| crystal | symmetry | case | theory | remark | result |
|---|---|---|---|---|---|
| AlRh | Pm-3m | V_Rh–P complex, P next to 8 Al and 6 Rh | DFT-r2SCAN | not checked against measurements; the small cell strains the interstitial, raising its energy | binding energy of interstitial P to the vacancy (positive if they attract, without zero-point energy) 4.01 eV; binding energy of interstitial P to the vacancy (positive if they attract, with zero-point energy) 4.05 eV |
| ZrSi2 | Cmcm | V_Zr–P complex, P next to 2 Si and 5 Zr, one Si atom moved from its own site to a site of Zr | r²SCAN+rVV10 on rescaled r²SCAN geometries | not checked against measurements | binding energy of interstitial P to the vacancy (positive if they attract, without zero-point energy) 2.48 eV; binding energy of interstitial P to the vacancy (positive if they attract, with zero-point energy from r2SCAN) 2.48 eV |
| Ni | Fm-3m | one phosphorus atom captured by a single vacancy, ferromagnetic, P next to 12 Ni | r²SCAN on rescaled RPBE geometries | not checked against measurements; this functional tends to overestimate metals' moments | binding energy of interstitial P to the vacancy (positive if they attract, without zero-point energy) 4.02 eV; binding energy of interstitial P to the vacancy (positive if they attract, with zero-point energy from RPBE) 4.07 eV |